DFT results

GGA-PBEsol predicts that Nb10SnPb (C2/m, no. 12) (remark: doubtful: it relaxed to a cell whose proportions differ from the given one's by over 8%) has a D(E) averaged from about 0.4 eV below to about 0.4 eV above EF of 0.827 states/eV per atom, a Voigt–Reuss–Hill shear modulus of 54.79 GPa, a Young's modulus E in the Hill approximation of 148.6 GPa, a highest Gamma-point phonon wavenumber of the calculated cell of 244.2 cm-1, a mixing energy relative to Nb5Sn and Nb5Pb in the Cmmm structure of 0.577 meV/atom and a Voigt-Reuss-Hill Poisson ratio ν_VRH of 0.356.
HSE gives MoPb2 (I4/mcm, no. 140) a cell volume per atom of 22 Å3/atom.
vdW-DF2 predicts that CdZn5Te6 (R3m, no. 160) has a cell volume per atom of 33 Å3/atom.
rev-vdW-DF2 predicts that Zn2SbTe (Amm2) has a ΔHf of 0.0 eV per atom.
HSE predicts that Si3GeC6 (Cm, no. 8) (remark: without LO-TO splitting) has a highest Γ-point phonon frequency of 998 cm-1.
r²SCAN gives YMoN3 (Ama2, no. 40) a cell volume per atom of 15 Å3/atom.
Measurements on Zn2SiO4 (willemite, R-3) find a refractive index of 1.691 (at 589 nm). HSE06+BSE predicts that Zn2SiO4-III (Pnma, no. 62) has a n(589 nm) with excitonic effects of 1.790.
vdW-DF-cx gives F (R-3m, no. 166) (at 1 GPa) (remark: without LO-TO splitting) a highest Γ-point phonon frequency of 962 cm-1.